SrMgZn intermetallic [P4/nmm, #129] by PET-OMat-S (machine-learned potential) => Voigt–Reuss–Hill shear modulus 12.37 GPa, polycrystalline Young's modulus (Hill) 31.92 GPa, elastic stiffness c11 35.83 GPa, elastic stiffness c12 25.00 GPa, elastic stiffness c13 18.77 GPa, elastic stiffness c33 33.25 GPa
rubidium yttrium tin bromide RbYSnBr6 [P312, #149] by hybrid DFT (HSE06) => calculated minimum direct energy gap 4.311 eV
LaH2I [R-3m, #166], +4.5% [11-20]/[1-100] shear strain by HSE06+D3(BJ) => calculated band-gap energy 3.0 eV
AuCrS2 [R-3m] by WC => calculated band-gap energy 0.7 eV